Simulation summary

We ran r2SCAN+rVV10 on rescaled r2SCAN geometries on C bound to a monovacancy in Os (osmium) [P6<sub>3</sub>/mmc] (remark: not checked against measurements) and found that its log10 of the vacancies per host atom needed to trap half of the C (100 °C) is -26.5, its log10 of the vacancies per host atom needed to trap half of the C (400 °C) is -15.1 and its log10 of the vacancies per host atom needed to trap half of the C (800 °C) is -9.9.
When C trapped at a vacancy of N in Ti2AlN [P63/mmc] is calculated with RPBE on rescaled r2SCAN geometries (remark: not checked against measurements; the lowest interstitial has a host atom off its site, which may take a high barrier to reach; in the undisturbed crystal it would dissolve less, bind to vacancies more strongly and perhaps move faster), the log10 of the vacancies per host atom needed to trap half of the C (100 °C) is -45.4, the log10 of the vacancies per host atom needed to trap half of the C (400 °C) is -25.1 and the log10 of the vacancies per host atom needed to trap half of the C (800 °C) is -15.7.